Simulation summary

* hydroxylated α-Al2O3(1-102) slab bearing 4.1 terminal and 4.1 bridged OH per square nanometer of surface, band of the Al-O stretch of OH bonded to Al (5 modes per cell), simulation cell of 1.2 nm²: rev-vdW-DF2 mean length of the stretching bonds 1.806 Å
* loss of one H atom from adsorbed (CH3)2NNH2 to the Mo(110) surface, leaving CH3N(CH2)NH2* and H*, at a bromine precoverage of 5.3 atoms per nm², A = 1.12 nm²: harmonic transition-state theory on optB88-vdW//rev-vdW-DF2 (remark: the same calculation in rev-vdW-DF2 missed its lab check on clean surfaces' barriers; may be too fast, as any rise to the separated fragments isn't counted) log10 of the forward rate constant in s⁻¹ (200 °C) 7.6, log10 of the forward rate constant in s⁻¹ (300 °C) 8.5, log10 of the forward rate constant in s⁻¹ (400 °C) 9.1
* perovskite BaTiO3 with 1 La and 1 K co-substituted on the Ba site in 8 formula units, zero-stress geometry with Cm symmetry, lowest-energy atomic arrangement found, axes chosen so that a_pc ≤ b_pc ≤ c_pc: GGA-PBEsol (remark: not checked against measurements; includes local shifts around the defects) mean polar displacement of Ti along a 0.084 Å, mean polar displacement of Ti along b 0.084 Å, mean polar displacement of Ti along c 0.102 Å
* a-In–Ga–Zn–O with cation ratio In:Ga:Zn = 1:4:1, O atom (of a hydroxyl; neighbours Ga at 2.02 Å (which has 5 O), Zn at 2.04 Å (3 O), In at 2.29 Å (6 O); H at 0.974 Å; 0.97 Å from the defect) at interstitial H (charge -1; as a hydroxyl; nearest metals Zn at 2.3 Å, Ga at 2.3 Å, In at 2.5 Å, Ga at 2.8 Å and Ga at 3.0 Å): r²SCAN (remark: not checked against measurements; a learned potential made the glass; metals trap two of the electrons, and in HSE06 such forms are almost never as stable as charge +1; without the cell's charged background, about 0.2 eV higher per unit of positive charge; with the core hole its sign may differ) initial-state O 1s binding-energy shift (relative to its element's mean in the defect-free film) 0.89 eV, initial-state O 1s binding-energy shift (relative to the same atom without the defect) 0.63 eV